1. amorphous oxide with a metal composition of In:Ga:Zn = 1:4:1, Zn atom (bonded to 4 O; 2.48 Å from the defect) at interstitial H (charge +1; as a hydroxyl; nearest metals Ga at 2.4 Å, Zn at 2.5 Å, Ga at 3.1 Å, Ga at 3.2 Å and Ga at 3.3 Å): HSE06 on r²SCAN geometries (remark: such values missed their lab check; a learned potential made the glass; includes a lasting rearrangement of the glass) ⁶⁷Zn quadrupole coupling C_Q (eQV_zz/h) -21.1 MHz